TaV2C in P63/mmc by PBEsol -> electronic density of states near the Fermi level (within about 0.2 eV) 1.006 states/eV per atom
Nb$_2$AlLuO$_8$ in Cm by SevenNet-l3i5 (machine-learned potential) -> G$_{Hill}$ 45.47 GPa, polycrystalline Young's modulus (Hill) 123.9 GPa, Hill-averaged Poisson ratio 0.362, speed of sound (longitudinal, polycrystalline) 6.374 km/s, v$_t$ (polycrystal) 2.960 km/s, θ$_D$ from the mean sound velocity 414.2 K
Ag$_3$SbO$_4$ in R3c by revTPSS -> electronic density of states near the Fermi level (within about 0.4 eV) 0.403 states/eV per atom
CsAgF5 in C2/m by r2SCAN -> crystallographic density D$_x$ 4.460 g/cm3, average nearest-neighbor distance 2.122 angstrom, b-axis length 4.216 angstrom, lattice constant c 6.813 angstrom, lattice angle β of the conventional cell 127.8 deg, mean distance between the cesium site and the 14 closest atoms 3.274 angstrom
AlIrHfMg in F-43m by PBEsol -> ⟨ε$_∞$⟩ 18.22, zero-frequency electronic refractive index (directional average) 4.269, optical birefringence (extraordinary minus ordinary) 0.000
ordered Mg$_{0.5}$Cd$_{0.5}$O in R3m by r2SCAN -> enthalpy of formation -1.96 eV atom⁻¹
AlAuS$_2$ in C2 by LDA -> average electron effective mass 0.31 m₀
Mg6SnPbNF in F-43m by SevenNet-0 (machine-learned potential) (remark: without LO-TO splitting) -> maximum zone-center phonon frequency (no LO-TO splitting) 370 cm-1
SnThK$_2$Se$_4$ in P2/m by r2SCAN+D3(BJ)-ATM (remark: doubtful: it includes the strain energy of another functional's geometry) -> enthalpy of formation -1.50 eV atom⁻¹
Cu$_4$WHf in F-43m, on the lattice of HfWZn4 by r2SCAN -> electronic density of states near the Fermi level (within about 0.2 eV) 0.802 states/eV per atom, degree of spin polarisation around E$_F$ -6.61 %
Zr$_2$PbBaO$_6$ in Imm2 by MACE-MPA-0+D3(BJ) (machine-learned potential) -> mean atomic volume 14.8 Å3/atom
alpha-lithia, -3% biaxial strain in the (110) plane by DD-r2SCANH -> computed E$_g$ 8.59 eV [experiment: unstrained Li2O (Fm-3m): band gap 8.0 eV (single crystal)]